* α-cristobalite SiO2(101) surface with 4.9 single silanol groups per nm², reacted CF2 (turned into CHF2O (with OH from the slab, on Si)), coverage 0.61 per nm²: r2SCAN on r2SCAN+rVV10 geometries (remark: other products may be lower) shift of the vacuum level by the adsorbate (relative to the adsorbate-free surface) 0.25 eV
* *Ta(NH2)F + *H → *Ta(NH2) + *HF step over N-terminated ε-phase TaN(10-11): harmonic transition-state theory on optB88-vdW//rev-vdW-DF2 (remark: the same calculation in rev-vdW-DF2 missed its lab check on barriers; freeing the products takes more than this barrier; a much lower path may exist; a reactant or product has no intact minimum) log10 of the forward rate constant in s⁻¹ (200 °C, per site at unit coverages) -22.4, log10 of the forward rate constant in s⁻¹ (300 °C, per site at unit coverages) -16.0, log10 of the forward rate constant in s⁻¹ (400 °C, per site at unit coverages) -11.5
* reaction step from MoO2Cl2* and Si(CH3)3* to MoO2Cl* and SiCl(CH3)3* on the Mo(110) facet: harmonic transition-state theory on rev-vdW-DF2 (remark: this method missed its lab check on barriers) log10 of the forward rate constant in s⁻¹ (200 °C, per site at unit coverages) -10.3, log10 of the forward rate constant in s⁻¹ (300 °C, per site at unit coverages) -5.9, log10 of the forward rate constant in s⁻¹ (400 °C, per site at unit coverages) -2.8, log10 of the backward rate constant in s⁻¹ (300 °C, per site at unit coverages) 3.8
* gas-phase dissociation CNMe → CN + CH3, parent molecule: methyl isocyanide: ωB97M-V//ωB97X-D3(BJ) (remark: not checked against measurements; unsure, as CCSD(T) disagrees) bond dissociation energy at 0 K 4.56 eV
* β-trisilicon tetranitride, N self-interstitial (N(i)), net spin 1 μB at charge +2 and 0 μB at charge +1: HISS (remark: from an extrapolated curve; such values missed their lab check) relaxation energy (charge +2, from the geometry of charge +1) 1.65 eV, Huang Rhys factor (charge +2, from the geometry of charge +1) 36
* the reaction SiH2I* → SiH2* + I* on Ni/Si-terminated NiSi(010) (axes b < a < c): RPBE//rev-vdW-DF2 activation barrier from the adsorbed reactant 0.21 eV
* gaseous Ni(CO)3(OH2), name: aquatricarbonylnickel: ωB97X-D3(BJ) zero-point energy 1.303 eV
* one iron atom on an unsupported 1T-phase HfSe2 monolayer with one selenium vacancy on the upper side: rev-vdW-DF2 on r2SCAN+rVV10 geometries (remark: not checked against measurements; assumes that the spin changes freely) barrier to pass through the sheet from where it lands (from above) 0.59 eV, barrier to pass through the sheet from where it lands (from below) 1.17 eV
* Cu2O(100) with 5.6 bridging OH/nm² (model of native copper oxide), reaction [C6H6N]* + MoCl5 → Cl* + [C6H6N]MoCl4 at a full inhibitor layer of aniline (bound by aniline + OH* → C6H6N* + H2O; 4.2 per nm²), less one molecule per cell,, 1.43 nm² cell: optB88-vdW//r2SCAN+rVV10 (remark: not checked against measurements) reaction energy (from the separated reactants to the adsorbed products) -0.83 eV, reaction energy (from the separated reactants to the separated products) -0.30 eV
* platinum dialuminide (PtAl2) (space group Fm-3m, #225), interstitial Cl (Cl(i)), most stable site, Cl next to 3 Pt and 4 Al, host Al displaced off the lattice sites, Cl taken from Cl2 gas: DFT-r2SCAN (remark: not checked against measurements; a lower, broken-up form of the interstitial isn't counted) solution energy (without zero-point energy) 2.36 eV, solution energy (with zero-point energy) 2.38 eV
* zinc-blende Ge0.5Si0.5, interstitial Au (Au(i)): DD-RSH-CAM (remark: a lower state may be missing; a less sure level; unreliable, as a larger cell changes the relaxation energy greatly; this method missed its lab check on levels) mean phonon energy (hole capture at charge 0) 27 meV
* diffusion of the interstitial H along the coincidence interface of Al3Sc(111) with Ti-terminated TiN(111), matched at 1:4 surface cells, rotated by 0°, TiN strained by -3.4% and -3.4%: DFT-PBEsol (remark: the same calculation in r2SCAN missed its lab check; an idealized interface) segregation energy from the same defect in bulk Al3Sc (negative if bound) -1.31 eV